Relaxed structures from a DFT study of an ordered monolayer of the carboxylic acid C8H8O2 (R-COOH → RCOO* + ½ H2, R = benzyl) on bare Cu(111)

They can include metastable forms, forms that only their symmetry keeps from distorting, and reference structures, such as a clean host or a free molecule. Many lattices were held, and may come from another functional. Learned potentials proposed many of the starting structures, and made any amorphous part.

A slab (16 C, 28 Cu, 14 H and 4 O atoms), relaxed in rev-vdW-DF2 with the first 14 atoms held:
62
Lattice="5.035 4.3604 0 -6.2938 2.1802 0 0 0 36" pbc="T T F"
Cu -2.518 1.453 1
Cu 0 1.453 1
Cu -3.776 3.634 1
Cu -1.259 3.634 1
Cu 1.259 3.634 1
Cu 3.776 3.634 1
Cu 0 5.814 1
Cu -1.259 0.727 3.055
Cu -5.035 2.907 3.055
Cu -2.518 2.907 3.055
Cu 0 2.907 3.055
Cu 2.517 2.907 3.055
Cu -1.259 5.087 3.055
Cu 1.259 5.087 3.055
Cu -3.786 2.139 5.118
Cu 1.254 2.155 5.117
Cu -2.505 4.333 5.14
Cu 2.531 4.33 5.117
Cu -1.237 2.172 5.185
Cu -0.027 4.349 5.205
Cu -1.258 6.519 5.194
Cu -2.506 1.411 7.15
Cu -3.779 3.575 7.116
Cu 1.261 3.594 7.162
Cu 3.759 3.605 7.213
Cu 0.029 1.441 7.27
Cu 0.053 5.758 7.306
Cu -1.292 3.594 7.382
O 3.387 3.454 9.144
O 0.449 1.442 9.207
O -1.976 3.577 9.336
O 0.124 5.92 9.306
C -5.487 2.56 9.836
C -2.624 4.566 9.803
H 1.997 2.094 10.937
H 0.136 4.292 11.011
H -2.309 1.936 11.133
C -3.258 4.548 11.183
H 4.334 4.519 11.179
C 0.379 0.362 11.287
H 2.93 3.41 11.513
H 0.384 1.395 11.655
C 0.145 4.668 12.037
C -2.326 2.371 12.137
C -2.746 3.693 12.31
C -0.287 5.971 12.313
H 0.918 2.836 12.865
H -1.607 0.59 13.107
C 0.583 3.85 13.079
C -1.928 1.622 13.242
C -5.302 2.057 13.644
C -2.776 4.225 13.607
H 3.186 3.073 13.759
H 0.671 0.896 13.873
C 0.589 4.296 14.397
C -1.948 2.16 14.526
C -2.38 3.471 14.708
C 0.162 5.592 14.678
H 0.927 3.634 15.199
H -1.636 1.551 15.38
H -2.397 3.917 15.706
H 0.174 5.97 15.704

A slab (16 C, 28 Cu, 14 H and 4 O atoms), relaxed in rev-vdW-DF2 with the first 14 atoms held:
62
Lattice="5.035 4.3604 0 -6.2938 2.1802 0 0 0 36" pbc="T T F"
Cu -2.518 1.453 1
Cu 0 1.453 1
Cu -3.776 3.634 1
Cu -1.259 3.634 1
Cu 1.259 3.634 1
Cu 3.776 3.634 1
Cu 0 5.814 1
Cu -1.259 0.727 3.055
Cu -5.035 2.907 3.055
Cu -2.518 2.907 3.055
Cu 0 2.907 3.055
Cu 2.517 2.907 3.055
Cu -1.259 5.087 3.055
Cu 1.259 5.087 3.055
Cu 1.261 2.148 5.113
Cu -3.781 2.155 5.127
Cu 2.533 4.329 5.12
Cu -1.242 2.17 5.179
Cu -2.522 4.323 5.194
Cu -0.026 4.34 5.161
Cu -1.257 6.508 5.176
Cu 1.26 3.604 7.125
Cu -2.509 1.419 7.157
Cu -0.001 1.443 7.236
Cu -3.818 3.596 7.211
Cu 3.772 3.623 7.238
Cu 0.046 5.727 7.23
Cu -1.292 3.581 7.376
O 1.294 1.508 9.026
O 3.698 3.555 9.2
O 0.406 5.836 9.236
O -1.755 3.637 9.371
C -4.962 2.594 9.724
C -2.314 4.67 9.86
H -0.27 0.328 10.967
H 0.513 4.408 10.981
H 2.379 2.354 11.108
C -5.485 2.689 11.136
H -1.914 2.091 11.171
C -2.841 4.714 11.284
H 0.83 1.554 11.465
H 3.463 3.581 11.614
C 0.507 4.818 11.993
C -4.957 1.772 12.217
C -1.926 2.503 12.184
C -2.342 3.823 12.387
H 1.264 3.011 12.888
H -1.204 0.699 13.104
C 0.93 4.033 13.067
C -1.525 1.727 13.268
C -4.953 2.26 13.533
H 1.03 1.108 13.727
C -2.375 4.322 13.697
H 3.584 3.167 13.874
C 0.917 4.521 14.369
C -1.537 2.237 14.565
C 0.488 5.826 14.6
C -1.975 3.541 14.779
H 1.244 3.886 15.198
H -1.218 1.611 15.404
H -4.547 1.879 15.613
H -1.994 3.962 15.788

A slab (16 C, 28 Cu, 14 H and 4 O atoms), relaxed in rev-vdW-DF2 with the first 14 atoms held:
62
Lattice="-6.2938 6.5407 0 -3.7763 -2.1802 0 0 0 36" pbc="T T F"
Cu -3.776 -0.727 1
Cu -1.259 -0.727 1
Cu -5.035 1.453 1
Cu -2.518 1.453 1
Cu -8.811 3.634 1
Cu -6.294 3.634 1
Cu -3.776 3.634 1
Cu -2.518 -1.453 3.055
Cu -6.294 0.727 3.055
Cu -3.776 0.727 3.055
Cu -1.259 0.727 3.055
Cu -7.553 2.907 3.055
Cu -5.035 2.907 3.055
Cu -6.294 5.087 3.055
Cu -5.021 -0.025 5.142
Cu -6.3 2.2 5.139
Cu -3.754 2.172 5.099
Cu -5.046 4.35 5.146
Cu -2.504 -0.02 5.212
Cu -0.012 0.008 5.197
Cu -7.538 4.374 5.165
Cu -5.029 1.469 7.086
Cu -2.497 1.48 7.202
Cu -8.785 3.617 7.154
Cu -3.772 3.636 7.178
Cu -3.758 -0.725 7.324
Cu -6.279 3.59 7.328
Cu -7.537 5.78 7.337
O -3.173 1.891 9.03
O -3.913 -0.234 9.273
O -6.083 3.763 9.327
O -7.25 5.698 9.318
C -3.787 0.959 9.682
C -6.421 4.887 9.846
H -5.489 1.732 10.494
H -8.387 2.967 10.848
H -1.555 0.949 10.916
C -4.511 1.428 10.922
C -5.672 5.345 11.089
H -9.563 4.257 11.16
H -4.038 2.36 11.263
H -6.648 2.797 11.706
C -1.432 1.362 11.918
C -4.739 0.493 12.078
C -5.987 4.715 12.43
C -6.462 3.412 12.586
H -2.095 -0.429 12.894
C -1.72 0.584 13.036
C -4.539 0.978 13.373
H -4.149 1.988 13.507
H -9.139 4.304 13.494
C -5.738 5.466 13.588
H -7.073 1.862 13.947
C -6.691 2.878 13.854
C -1.543 1.088 14.328
C -4.828 0.197 14.495
C -5.959 4.935 14.857
C -6.434 3.632 14.998
H -1.784 0.466 15.193
H -4.671 0.608 15.496
H -5.748 5.547 15.738
H -6.616 3.208 15.989

A slab (16 C, 32 Cu, 14 H and 4 O atoms), relaxed in rev-vdW-DF2 with the first 16 atoms held:
66
Lattice="0 8.7209 0 -5.035 0 0 0 0 36" pbc="T T F"
Cu -2.518 1.453 1
Cu 0 1.453 1
Cu -3.776 3.634 1
Cu -1.259 3.634 1
Cu -2.518 5.814 1
Cu 0 5.814 1
Cu -3.776 7.994 1
Cu -1.259 7.994 1
Cu -3.776 0.727 3.055
Cu -1.259 0.727 3.055
Cu -2.518 2.907 3.055
Cu 0 2.907 3.055
Cu -3.776 5.087 3.055
Cu -1.259 5.087 3.055
Cu -2.518 7.267 3.055
Cu 0 7.267 3.055
Cu -1.27 2.156 5.134
Cu -5.026 4.347 5.121
Cu -2.534 4.365 5.15
Cu -1.27 6.517 5.138
Cu -5.024 8.705 5.127
Cu -2.534 0.003 5.152
Cu -3.759 2.184 5.181
Cu -3.757 6.546 5.189
Cu -1.262 3.61 7.123
Cu -1.261 7.968 7.13
Cu -0.008 1.436 7.162
Cu -0.009 5.796 7.164
Cu -2.506 1.439 7.307
Cu -3.812 3.627 7.267
Cu -2.504 5.802 7.321
Cu -3.815 7.986 7.292
O -3.792 3.766 9.241
O -2.184 1.025 9.252
O -2.209 5.386 9.283
O -3.749 8.106 9.281
C -2.826 0.077 9.829
C -2.857 4.426 9.819
H -0.285 5.586 10.834
H -1.857 3.008 10.932
H -4.66 1.384 11.055
C -2.477 3.896 11.186
C -2.429 8.436 11.241
H -2.556 7.345 11.342
H -1.352 8.636 11.361
H -3.39 3.482 11.635
C -0.627 5.524 11.871
C -4.32 1.221 12.085
C -1.756 4.756 12.188
C -3.197 0.426 12.335
H -4.111 6.814 12.624
H -0.841 2.453 12.941
C -4.987 6.219 12.874
C -5.002 1.833 13.141
C -2.182 4.699 13.524
C -2.773 0.252 13.661
H -3.058 4.096 13.78
H -1.901 8.346 13.864
C -0.378 6.156 14.203
C -4.571 1.661 14.457
C -1.5 5.391 14.527
C -3.452 0.865 14.714
H -4.866 6.704 14.975
H -0.077 2.145 15.274
H -1.852 5.333 15.561
H -3.1 0.721 15.739

A slab (16 C, 32 Cu, 14 H and 4 O atoms), relaxed in rev-vdW-DF2 with the first 16 atoms held:
66
Lattice="-5.035 4.3604 0 -5.035 -4.3604 0 0 0 36" pbc="T T F"
Cu -5.035 -2.907 1
Cu -8.811 -0.727 1
Cu -6.294 -0.727 1
Cu -3.776 -0.727 1
Cu -1.259 -0.727 1
Cu -7.552 1.453 1
Cu -5.035 1.453 1
Cu -2.518 1.453 1
Cu -7.553 -1.454 3.055
Cu -5.035 -1.454 3.055
Cu -2.518 -1.454 3.055
Cu -8.811 0.727 3.055
Cu -6.294 0.727 3.055
Cu -3.776 0.727 3.055
Cu -1.259 0.727 3.055
Cu -5.035 2.907 3.055
Cu -6.281 -2.224 5.13
Cu -7.561 -0.029 5.118
Cu -5.019 -0.015 5.143
Cu -2.534 -0.036 5.128
Cu -6.284 2.144 5.13
Cu -5.02 4.343 5.15
Cu -3.797 -2.195 5.193
Cu -3.792 2.166 5.171
Cu -6.286 -0.788 7.115
Cu -1.269 -0.776 7.133
Cu -7.546 1.408 7.163
Cu -2.514 1.401 7.154
Cu -5.05 -2.966 7.319
Cu -8.758 -0.769 7.266
Cu -3.751 -0.769 7.318
Cu -5.047 1.416 7.275
O -5.371 -3.491 9.245
O -5.417 1.078 9.213
O -8.754 -0.683 9.255
O -3.98 -0.674 9.303
C -9.714 -0.049 9.811
C -4.864 0.092 9.816
H -2.917 1.212 11.025
H -3.317 -2.618 11.067
C -5.323 -0.206 11.226
C -5.053 3.916 11.22
H -5.38 -1.306 11.314
H -4.934 2.824 11.299
H -1.088 -0.214 11.356
H -6.342 0.193 11.353
C -3.22 1.001 12.057
C -8.46 1.334 12.08
C -9.284 0.226 12.313
C -4.42 0.327 12.319
H -6.487 -2.446 12.894
H -2.115 -1.548 12.949
C -2.394 1.406 13.11
C -7.777 1.94 13.139
C -9.403 -0.267 13.62
C -4.791 0.106 13.653
H -4.988 3.213 13.809
H -5.735 -0.403 13.87
C -2.754 1.15 14.433
C -7.909 1.45 14.438
C -8.724 0.341 14.676
C -3.967 0.511 14.702
H -2.095 1.459 15.248
H -7.375 1.933 15.26
H -8.826 -0.062 15.688
H -4.268 0.313 15.734

A slab (16 C, 32 Cu, 14 H and 4 O atoms), relaxed in rev-vdW-DF2 with the first 16 atoms held:
66
Lattice="-5.035 8.7209 0 -3.7763 -2.1802 0 0 0 36" pbc="T T F"
Cu -3.776 -0.727 1
Cu -1.259 -0.727 1
Cu -5.035 1.453 1
Cu -2.518 1.453 1
Cu -6.294 3.634 1
Cu -3.776 3.634 1
Cu -7.552 5.814 1
Cu -5.035 5.814 1
Cu -2.518 -1.454 3.055
Cu -3.776 0.727 3.055
Cu -1.259 0.727 3.055
Cu -5.035 2.907 3.055
Cu -2.517 2.907 3.055
Cu -6.294 5.087 3.055
Cu -3.776 5.087 3.055
Cu -5.035 7.267 3.055
Cu -2.512 -0.012 5.129
Cu -3.781 2.207 5.126
Cu -1.268 2.172 5.106
Cu -2.539 4.383 5.145
Cu -5.027 8.699 5.127
Cu -5.049 4.368 5.244
Cu -6.296 6.508 5.204
Cu -3.791 6.526 5.234
Cu -5.005 1.416 7.102
Cu -3.786 -0.696 7.177
Cu -1.283 -0.688 7.187
Cu -2.506 1.431 7.192
Cu -3.768 3.605 7.242
Cu -6.3 3.614 7.299
Cu -7.599 5.856 7.263
Cu -5.08 5.828 7.39
O -3.063 3.317 9.087
O -5.968 3.219 9.233
O -8.065 5.976 9.175
O -5.027 6.03 9.418
C -6.142 2.038 9.675
H -1.383 1.387 9.76
C -4.555 7.109 9.881
H -2.064 -0.806 10.687
H -4.326 1.736 10.663
C -1.785 1.331 10.779
C -5.396 1.669 10.943
C -2.146 0.093 11.306
H -6.815 4.936 11.271
C -7.912 5.082 11.332
C -1.939 2.505 11.53
H -4.366 4.487 11.502
H -8.046 6.142 11.585
H -5.566 2.475 11.669
C -4.687 5.007 12.41
C -4.692 6.408 12.44
C -2.633 0.009 12.614
C -2.398 2.402 12.847
H -2.926 -0.955 13.033
C -2.739 1.161 13.391
H -5.087 3.184 13.5
H -2.504 3.307 13.45
C -5.11 4.275 13.525
C -5.131 7.043 13.611
H -5.135 8.134 13.655
H -3.11 1.099 14.418
C -5.551 4.921 14.68
C -5.563 6.315 14.718
H -5.895 4.337 15.537
H -5.91 6.84 15.612

A slab (8 C, 20 Cu, 7 H and 2 O atoms), relaxed in rev-vdW-DF2 with the first 10 atoms held:
37
Lattice="-5.035 4.3604 0 -3.7763 -2.1802 0 0 0 36" pbc="T T F"
Cu -3.776 -0.727 1
Cu -1.259 -0.727 1
Cu -7.552 1.453 1
Cu -5.035 1.453 1
Cu -2.518 1.453 1
Cu -2.518 -1.453 3.055
Cu -6.294 0.727 3.055
Cu -3.776 0.727 3.055
Cu -1.259 0.727 3.055
Cu -5.035 2.907 3.055
Cu -5.026 -0.038 5.147
Cu -6.299 2.168 5.127
Cu -3.777 2.151 5.111
Cu -2.525 -0.051 5.176
Cu -0.031 -0.018 5.194
Cu -7.538 1.385 7.149
Cu -5.028 1.423 7.173
Cu -2.533 1.436 7.186
Cu -3.803 -0.735 7.318
Cu -6.294 3.584 7.31
O -6.498 3.023 9.23
O -3.668 -0.824 9.306
C -2.6 -1.306 9.816
H -5.553 0.841 10.638
H -4.401 3.542 10.884
C -7.784 2.362 11.159
C -5.493 1.378 11.591
H -3.565 -1.514 11.715
H -3.521 0.629 12.033
C -6.546 2.21 11.998
C -4.354 1.24 12.386
C -6.441 2.877 13.224
H -2.228 -0.844 13.56
C -4.261 1.904 13.612
C -5.311 2.721 14.032
H -3.359 1.809 14.222
H -5.246 3.251 14.985

A slab (8 C, 20 Cu, 7 H and 2 O atoms), relaxed in rev-vdW-DF2 with the first 10 atoms held:
37
Lattice="-5.035 4.3604 0 -3.7763 -2.1802 0 0 0 36" pbc="T T F"
Cu -3.776 -0.727 1
Cu -1.259 -0.727 1
Cu -7.552 1.453 1
Cu -5.035 1.453 1
Cu -2.518 1.453 1
Cu -2.518 -1.453 3.055
Cu -6.294 0.727 3.055
Cu -3.776 0.727 3.055
Cu -1.259 0.727 3.055
Cu -5.035 2.907 3.055
Cu -5.014 -0.034 5.135
Cu -2.523 -0.027 5.12
Cu -3.783 2.177 5.138
Cu -6.317 2.156 5.151
Cu -5.037 4.33 5.193
Cu -2.508 1.451 7.148
Cu -5.046 1.411 7.166
Cu -6.312 3.611 7.205
Cu -3.785 -0.73 7.27
Cu -7.578 1.368 7.326
O -2.551 -0.597 9.01
O -7.568 1.536 9.383
C -7.433 2.731 9.778
H -2.81 1.232 10.784
H -6.062 3.572 11.124
C -7.008 3.005 11.206
C -3.271 0.776 11.665
H -6.786 2.049 11.696
C -2.967 -0.547 12.012
H -4.369 2.546 12.166
C -4.15 1.516 12.449
C -3.562 -1.105 13.152
H -8.355 2.228 13.44
C -4.746 0.956 13.583
C -4.45 -0.361 13.933
H -5.441 1.544 14.189
H -4.918 -0.817 14.809

A slab (8 C, 20 Cu, 7 H and 2 O atoms), relaxed in rev-vdW-DF2 with the first 10 atoms held:
37
Lattice="-5.035 4.3604 0 -3.7763 -2.1802 0 0 0 36" pbc="T T F"
Cu -3.776 -0.727 1
Cu -1.259 -0.727 1
Cu -7.552 1.453 1
Cu -5.035 1.453 1
Cu -2.518 1.453 1
Cu -2.518 -1.453 3.055
Cu -6.294 0.727 3.055
Cu -3.776 0.727 3.055
Cu -1.259 0.727 3.055
Cu -5.035 2.907 3.055
Cu -5.038 -0.007 5.144
Cu -2.522 -0.019 5.111
Cu -5.017 4.328 5.138
Cu -6.297 2.134 5.17
Cu -3.798 2.167 5.2
Cu -1.267 -0.726 7.144
Cu -3.77 -0.753 7.183
Cu -2.501 1.402 7.195
Cu -7.561 1.427 7.307
Cu -5.022 1.387 7.322
O -7.386 1.982 9.224
O -5.168 1.528 9.307
C -6.246 2.003 9.804
H -3.292 -0.11 10.51
H -5.719 3.733 10.816
C -6.114 2.744 11.122
C -3.376 -0.621 11.475
H -5.305 2.285 11.708
H -5.361 0.131 11.842
C -7.368 2.92 11.931
C -4.536 -0.465 12.235
C -7.503 2.285 13.17
C -4.658 -1.095 13.476
H -6.688 1.655 13.541
C -3.618 -1.897 13.945
H -1.8 1.194 14.06
H -4.967 4.138 14.91
